a free-standing (211) film of 5 cation layers cut from antipolar orthorhombic (Pbca) Hf0.5Zr0.5O2, indexed on a 10.0 × 5.2 × 5.1 Å cell, Hf and Zr in alternate planes, with 4 × (O replaced by NH) on each face per 90 Å² cell; one-shot HSE06 on r2SCAN+rVV10 orbitals and geometries (remark: this method missed its lab check; sensitive to the arrangement of H; the k-mesh can miss a band edge); IP (bulk VBM, higher-vacuum-level side) 7.35 eV; IP (bulk VBM, lower-vacuum-level side) 7.30 eV
Pbcn HfO2 (010) slab in vacuum (6 cation layers), indexed in a 4.9 × 5.7 × 5.2 Å basis, double-sided H2O adsorption, 1 per side per 25 Å² cell; HSE06 on r2SCAN+rVV10 geometries (remark: this method missed its lab check; it may have no barrier to the lower form; sensitive to the arrangement of H; only metastable; the k-mesh can miss a band edge); average bulk-referenced IP of the two surfaces 7.99 eV
vacuum-separated ZrO2 (101) slab containing 6 cation planes and constructed from the tetragonal structure (space group P42/nmc), indexing cell 3.6 × 3.6 × 5.2 Å, 1×2 surface supercell, bare faces, 2 La-for-Zr and 1 O vacancy per 91 Å² cell, dopants in the surface cation layer; one-shot HSE06 on r2SCAN+rVV10 orbitals and geometries (remark: not checked against measurements; the k-mesh can miss a band edge); ionisation energy at the face closer to the dopants 7.39 eV; IP (far surface) 8.06 eV; electron affinity of the surface near the dopants 1.66 eV; E_vac − E_CBM at the far surface 2.33 eV; computed band gap (counting any surface states) 5.73 eV
a free-standing (111) film of 6 cation layers cut from brookite (Pbca) TiO2, indexed on a 9.2 × 5.4 × 5.1 Å cell, bare; one-shot HSE06 on r2SCAN+rVV10 orbitals and geometries (remark: this method missed its lab check; the k-mesh can miss a band edge); average bulk-referenced IP of the two surfaces 8.29 eV
a free-standing (001) film of 6 cation layers cut from monoclinic (P21/c) ZrO2, 2×1 cell, bare, doped with 1 N for O and 1 F for O per 54 Å² cell, dopants in the outermost cation layer; r2SCAN+rVV10 (remark: not checked against measurements; the k-mesh can miss a band edge); ionisation energy at the face closer to the dopants 7.56 eV; IP (far surface) 7.85 eV; electron affinity of the surface near the dopants 3.55 eV; E_vac − E_CBM at the far surface 3.84 eV; computed band gap (counting any surface states) 4.01 eV
substrate-free (10-11) slab of 6 cation planes cut from hexagonal La2O3 (space group P-3m1), orientation referred to a 3.9 Å × 3.9 Å × 6.1 Å cell, 2×1 periodic cell, after adsorption of 5 H2O per 55 Å² on each face; one-shot HSE06 on r2SCAN+rVV10 orbitals and geometries (remark: this method missed its lab check; sensitive to the arrangement of H; the k-mesh can miss a band edge); average bulk-referenced IP of the two surfaces 6.47 eV